## Mg3ZnO4 (C2/m), -1.6% biaxial strain in the (010) plane
r2SCAN meta-GGA results
energy difference ΔE with respect to the unstrained lattice: 6.292 meV per atom
average in-plane stress (σxx + σyy)/2 (tensile > 0): -6.643 GPa

## RbO2Cl (Cmcm), [001], [100] shear strain component = +3.6%
CHGNet 0.3.0 (machine-learned potential) results
energy difference ΔE with respect to the unstrained lattice: 0.667 meV per atom
shear stress σs: 0.251 GPa

## ordered Sn0.5Ge0.5S0.75Se0.25 (Cm), (001)-plane biaxial strain: +1%
DFT (PBEsol) results
energy difference ΔE with respect to the unstrained lattice: 1.129 meV per atom
average in-plane stress (σxx + σyy)/2 (tensile > 0): 0.789 GPa

## magnesium vanadium sulfide MgV2S6 (C2/m), (001)-plane biaxial strain: +1.5%
r2SCAN meta-GGA results
energy difference ΔE with respect to the unstrained lattice: 1.955 meV per atom
average in-plane stress (σxx + σyy)/2 (tensile > 0): 0.889 GPa

## barium copper cadmium sulfide Ba2Cu2Cd2S5 (C2/m), -1% strain applied along the [001] axis
PET-OMAD-S+D3(BJ) (machine-learned potential) results
energy difference ΔE with respect to the unstrained lattice: 0.556 meV per atom
tension-positive uniaxial stress: -0.864 GPa

## ordered Zn0.5Cd0.5O (P4/mmm), +2.4% strain applied along the [001] axis
HSE06 hybrid DFT results
energy difference ΔE with respect to the unstrained lattice: 2.618 meV per atom
tension-positive uniaxial stress: 2.934 GPa

## CsBeBrCl2 (Cc), -2.4% uniaxial strain along [100]
PET-OMat-S (machine-learned potential) results
remark: doubtful: it relaxed to a cell whose proportions differ from the given one's by over 8%
energy difference ΔE with respect to the unstrained lattice: 0.868 meV per atom
tension-positive uniaxial stress: -0.351 GPa

## HPbSeCl (C2/m), +3% biaxial strain in the (001) plane, other dimensions held
r2SCAN+rVV10 results
energy difference ΔE with respect to the unstrained lattice: 5.278 meV per atom
average in-plane stress (σxx + σyy)/2 (tensile > 0): 1.052 GPa